Calculated properties

TlTbP2Se6 (P21); r2SCAN+rVV10; stiffness coefficient c44 21.6 GPa; stiffness coefficient c55 13.4 GPa; stiffness coefficient c66 19.0 GPa; stiffness coefficient c15 0.6 GPa; stiffness coefficient c25 2.2 GPa; stiffness coefficient c35 2.7 GPa
La4Ge2Bi (I-42d); r2SCAN; average Bader volume per La atom 25.7 Å3; average Bader volume per Ge atom 36.8 Å3; average Bader volume per Bi atom 43.2 Å3